Calculated properties

PBEsol ΔSCF on r2SCAN+rVV10 geometries predicts that a C atom (in C11H19O2; bonded to O and 2 C; one of 2 alike) of reacted 2,2,6,6-tetramethyl-3,5-heptanedione (enol) (split into C11H19O2 (on Mo) and H (on O)) on Mo(110), with half a layer of O in threefold hollows (2×1) (coverage 0.55 per nm²) (remark: not checked against measurements; other products may be lower) has a core-level C 1s binding-energy shift (relative to C bonded to O and 2 C in gaseous Hthd, a mean over 2 such atoms, after adding the adsorbate-free surface's work function) of -1.54 eV.

DD-PBE0 on HSE06 geometries predicts that Nb on Zr's site next to Sr on Zr's site in monoclinic ZrO2 (P21/c) (charge -2, spin 1/2, about C1 symmetry, nucleus: O with 1 Zr at 1.99 Å, 1 Nb at 2.01 Å and 1 Sr at 2.44 Å, 2.01 Å from the atom with the most spin) has an isotropic part of the ¹⁷O hyperfine tensor of 4.33 MHz, an axial component of the ¹⁷O hyperfine tensor, (A∥ − A<sub>iso</sub>)/2 of -4.12 MHz and a net spin within the atom's Voronoi cell of 0.038 electrons.

r2SCAN+rVV10//rev-vdW-DF2 gives SiH<sub>2</sub>I<sub>2</sub>* → SiHI<sub>2</sub>* + H* on Si-terminated PtSi(011) (b < a < c) with 17.7 Pt nm⁻² preadsorbed (surface cell area 1.58 nm²) (remark: the same calculation in rev-vdW-DF2 missed its lab check on clean surfaces' barriers; the saddle is mainly another motion than the bond's breaking) a saddle-point energy with respect to the gaseous reactant of -1.47 eV and a transition-state energy relative to that on the clean surface, both referenced to the gas phase of -1.17 eV.

harmonic transition-state theory on optB88-vdW//rev-vdW-DF2 predicts that the reaction SiH4* + Cl* → SiH3* + HCl* on Si-terminated tetragonal MoSi2(112) precovered with 8.1 Cl per nm² (1.24 nm² cell) (remark: the same calculation in rev-vdW-DF2 missed its lab check on clean surfaces' barriers; the surface itself rearranges; the layer has a lower arrangement that the search missed; the barrier may be too high, as the path starts above the reactants' lowest state; the layer rearranges into a higher form than its reference, and a lower one may exist; may include a further rebuilding of the surface) has a base-10 logarithm of the per-site forward rate constant in s⁻¹ at 200 °C and unit coverages of -10.2, a base-10 logarithm of the per-site forward rate constant in s⁻¹ at 300 °C and unit coverages of -6.4 and a base-10 logarithm of the per-site forward rate constant in s⁻¹ at 400 °C and unit coverages of -3.7.

PBEsol ΔSCF on r2SCAN geometries predicts that the (Ga<sub>Al</sub> + S<sub>N</sub>) complex in AlN (charge +1, atom: S with 3 Al at 2.20 to 2.26 Å and 1 Ga at 2.23 Å, part of the defect) (remark: such values missed their lab check, which had only other elements) has a ΔE<sub>B</sub>(S 2p) relative to S_N (q = +1) of 0.00 eV.

rev-vdW-DF2 predicts that Sc(cyclo[C(CH2)CHCHCHCH])(MeCp)2 adsorbed on Sc/Si-terminated ScSi(010) (axes c < a < b) (remark: an adsorbate's ring lies on the surface, and has nearly left its metal) has a longest intra-adsorbate C-C bond length of 1.51 Å.

r2SCAN gives the (O<sub>S</sub> + Ti<sub>Mo</sub>) complex in 2H-MoS<sub>2</sub> (P6<sub>3</sub>/mmc) (2H polytype, at the measured lattice, charge -2, Cs symmetry, atom: the defect's O, with 1 Ti and 2 Mo as neighbours) an ω<sub>E</sub> (stiffest axis, all other atoms clamped) of 516 1/cm, an Einstein wavenumber along the intermediate principal axis (all other atoms fixed) of 471 1/cm and a ν̃_E (softest axis, all other atoms fixed) of 441 1/cm.

G0W0@ωB97X-D3(BJ)//ωB97X-D3(BJ) predicts that gaseous Ca(allyl) (name: (allyl)calcium) (remark: not checked against measurements) has a vertical ionization energy from occupied level 1 (counted from the HOMO, degenerate levels as one) of 5.6 eV, a vertical ionization energy from occupied level 2 (counted from the HOMO, degenerate levels as one) of 7.6 eV, a vertical ionization energy from occupied level 3 (counted from the HOMO, degenerate levels as one) of 11.3 eV, a vertical ionization energy from occupied level 4 (counted from the HOMO, degenerate levels as one) of 12.6 eV, a vertical ionization energy from occupied level 5 (counted from the HOMO, degenerate levels as one) of 13.1 eV and a vertical ionization energy from occupied level 6 (counted from the HOMO, degenerate levels as one) of 14.5 eV.

LAK with a full core hole on r2SCAN geometries predicts that an O atom (of a hydroxyl; neighbours Zn at 2.02 Å (which has 4 O), In at 2.15 Å (6 O), In at 2.46 Å (6 O); H at 0.969 Å; 0.97 Å from the defect) at interstitial H (charge +1; as a hydroxyl; nearest metals Zn at 2.4 Å, In at 2.6 Å, In at 2.7 Å, In at 2.8 Å and In at 2.8 Å) in a-InGaZnO<sub>4</sub> obtained at a quenching rate of 3 K ps⁻¹ (1 eV line broadening, absolute energy scale set by the measured peak of ZnO) (remark: such values missed their lab check; a learned potential made the glass) has a leading-edge position of the O K-edge XAS at σ<sub>abs</sub> = 0.25 Mb of 533.56 eV, a centroid energy of the O K-edge absorption spectrum between 528 and 548 eV of 539.39 eV, a photon energy of the 1st of 2 absorption maxima at the oxygen K edge of 535.4 eV and an E<sub>peak</sub> (O K-edge XAS, 2nd of 2 peaks) of 541.6 eV.

HSE06 predicts that the (Mg<sub>B</sub> + O<sub>N</sub>) complex in c-BN (global-minimum configuration found for each charge state) (remark: not checked against measurements) has a ΔE<sub>f</sub> (q = 0) at a hydrostatic volume change ΔV/V<sub>0</sub> = -1.5% of 360 meV, a ΔE<sub>f</sub> (q = 0) at a hydrostatic volume change ΔV/V<sub>0</sub> = +1.5% of -353 meV, a strain-induced change in formation energy of the defect in charge state 0, most favourable orientation, (001) biaxial strain of -2% of 724 meV, a strain-induced change in formation energy of the defect in charge state 0, most favourable orientation, (001) biaxial strain of +2% of -756 meV, a ΔE<sub>form</sub> (-1% strain, uniaxial stress ∥ [110], q = 0, most stable orientation) of 179 meV and a ΔE<sub>form</sub> (+1% strain, uniaxial stress ∥ [110], q = 0, most stable orientation) of -195 meV.

HSE06 ΔSCF on r2SCAN geometries predicts that the (O<sub>As</sub> + H<sub>i</sub>) complex in AlAs (charge 0, atom: O with 3 Al at 1.87 to 1.96 Å, part of the defect) (remark: such values missed their lab check; one k-point can split like atoms by about 0.3 eV) has a ΔE<sub>B</sub>(O 1s) relative to O_As (q = +1) of -0.62 eV.

LAK on r2SCAN geometries predicts that a Ga atom (bonded to 4 O; 3.62 Å from the defect) at an O vacancy holding two H (charge 0; as two H on metals; the missing O was bonded to 4 Zn; nearest metals Zn at 1.6 Å, Zn at 1.8 Å, Zn at 2.3 Å, Zn at 2.6 Å and Zn at 3.4 Å) in a-Ga-Zn-O (cation ratio Ga:Zn = 1:2) (remark: such values missed their lab check; a learned potential made the glass) has a nuclear quadrupole coupling constant C_Q of ⁷¹Ga of -13.1 MHz.

TASK on r2SCAN+rVV10 geometries gives a shorted PbTiO<sub>3</sub>-based FeCAP (P4mm phase, (001) orientation) with Ag(001) electrodes (film of 16 cation planes, TiO<sub>2</sub> (bottom) and PbO (top) terminations, fcc Ag electrodes coherently strained to the film, sharp interfaces, monodomain, spontaneously switched from P down to P up) (remark: not checked against measurements; the electrode is strained by up to 5.0%; sensitive to the k-mesh; a band edge is near the Fermi level in r2SCAN+rVV10, so carriers may spill into the film) an out-of-plane electric field E<sub>film</sub> (negative if opposed to the polarization P) of -3.5 MV/cm.

HSE06 gives Si on Al's site next to Si on Al's site in α-Al2O3 (R-3c) (in its lowest form at each charge) (remark: the pair may not be bound; not checked against measurements) a (2+/2-) charge transition level above the VBM of 6.45 eV, a pressure dependence of the (+2/-2) level above E<sub>V</sub>, d(E<sub>T</sub> − E<sub>V</sub>)/dP of 40 meV/GPa and a pressure coefficient of E<sub>C</sub> − ε(+2/-2) of 11 meV/GPa.

RPBE on rescaled r2SCAN geometries gives a free-standing 0.47 nm diameter [100] nanowire of HfSi2 (Cmcm) (4 atoms per repeat, as HfSi3) a density of states at the Fermi level of 0.483 states/(eV atom).

r2SCAN gives an O atom (bonded to 2 In and 1 Ga; 3.63 Å from the defect) at an O vacancy (charge 0; the missing O was bonded to 1 In and 2 Ga; nearest metals Ga at 1.3 Å, Ga at 1.8 Å, In at 2.4 Å, Ga at 3.3 Å and Ga at 3.6 Å) in a-In-Ga-O (cation ratio In:Ga = 1:5) (remark: such values missed their lab check; a learned potential made the glass) a ¹⁷O quadrupole coupling C_Q (eQV_zz/h) of 6.45 MHz and an EFG asymmetry parameter η of 0.34.

rev-vdW-DF2 gives SiH<sub>3</sub>N(CH<sub>3</sub>)<sub>2</sub> on δ-Ni<sub>2</sub>Si(100) in the b < a < c setting, Ni-terminated, precovered with CH<sub>2</sub>CHCH<sub>2</sub> (2.9 nm⁻²) (surface cell area 1.05 nm²) (remark: this method missed its lab check on clean surfaces; the layer rearranges into a higher form than its reference, and a lower one may exist; it may split as it lands) an adsorption energy E<sub>ads</sub> (negative = bound) of -1.35 eV.

r2SCAN-D4//ωB97X-D3(BJ) predicts that the reactant complex of the gas-phase ligand exchange IrCl(CO)3 + Al(C2H5)3 → Ir(C2H5)(CO)3 + Al(C2H5)2Cl (singlet) (remark: not checked against measurements) has an enthalpy change from the free reactants at 298 K of -56.4 kJ mol⁻¹.

HSE06 on r2SCAN geometries gives an O atom (bonded to 3 In; 3.92 Å from the defect) at interstitial H (charge +1; as a hydroxyl; nearest metals Ga at 2.6 Å, In at 2.6 Å, In at 2.8 Å, In at 3.0 Å and In at 3.3 Å) in amorphous oxide with a metal composition of In:Ga:Zn = 4:1:1 (remark: such values missed their lab check; a learned potential made the glass; the structure isn't a minimum in HSE06; includes a lasting rearrangement of the glass) a ¹⁷O quadrupole coupling C_Q (eQV_zz/h) of -3.40 MHz.

DD-PBE0 on HSE06 geometries gives the (La<sub>Zr</sub> + H<sub>i</sub>) complex in tetragonal ZrSiO<sub>4</sub> (I4<sub>1</sub>/amd) (charge -1, spin 1/2, about C1 symmetry, nucleus: O with 1 H at 0.99 Å, 1 Si at 1.68 Å, 1 Zr at 2.36 Å and 1 La at 2.57 Å, 2.36 Å from the atom with the most spin) (remark: this charge is never the stable one; the sign means little, as η is near 1) an e²qQ/h for ¹⁷O of -6.29 MHz.

r2SCAN ΔSCF on HSE06 geometries predicts that a Ga atom (bonded to 4 O at 1.81 to 2.19 Å; 3.0 Å from the defect's centre; 4.3 Å into the β-Ga2O3 from the interface) at an O vacancy (charge +2; 3.1 Å into the β-Ga2O3 from the interface) in a stack of amorphous Al<sub>2</sub>O<sub>3</sub> film on a β-Ga<sub>2</sub>O<sub>3</sub>(-201) substrate (remark: atoms' shifts narrowly missed their lab check; one small model of the interface; the glass has partly ordered) has a defect-induced shift in the Ga 2p binding energy of the same atom of 1.14 eV.

r2SCAN gives an O atom (bonded to 4 Zn; 2.72 Å from the defect) at interstitial H (charge -1; as a hydroxyl; nearest metals Zn at 2.4 Å, Zn at 2.4 Å, Zn at 2.4 Å, Zn at 2.6 Å and Zn at 2.7 Å) in a-In-Zn-O (cation ratio In:Zn = 1:5) (remark: not checked against measurements; a learned potential made the glass; metals trap two of the electrons, and in HSE06 such forms are almost never as stable as charge +1; includes a lasting rearrangement of the glass; without the cell's charged background, about 0.2 eV higher per unit of positive charge; with the core hole its sign may differ) an O 1s binding energy shift without final-state effects, relative to the O average in the defect-free film of 0.12 eV and an initial-state ΔBE(O 1s) vs. the same atom without the defect of 0.12 eV.

r2SCAN ΔSCF on r2SCAN+rVV10 geometries predicts that a surface Co atom (bonded to 9 Co, and to Hf of the adsorbate; 0.2 Å below the adsorbate-free surface's top heavy atom) beside intact adsorbed HfBr4 on clean Co(0001) (surface coverage 1.19 nm⁻²) (remark: its lab check passed, but had no case like this; about the mean of a spin-split line) has a Co 2p3/2 chemical shift referenced to the substrate's own Co 2p3/2 line of 0.13 eV, a Co 2p3/2 XPS shift due to initial-state effects, measured from the substrate's own peak of -0.07 eV and a final-state component of the Co 2p3/2 CLS (referenced to the substrate line) of 0.20 eV.

r2SCAN+rVV10 predicts that Mo(CO)6 on the 2×1 Ge(100) surface, each dimer half OH- and half H-terminated, with the OH ends all on one side of the row (molecularly adsorbed at 0.78 per nm²) (remark: not checked against measurements) has an adsorption energy (negative if bound) of -0.60 eV.